| Formula | Case | Method | Remark | Total energy relative to the wurtzite structure [meV per formula unit] |
|---|---|---|---|---|
| Li+Ga co-substituted ZnO in the zinc blende structure (cation site fractions: Li 16.7%, Ga 16.7%) | zero pressure, one Zn32Li8Ga8O48 SQS | r2SCAN | not checked against measurements | -1.4 |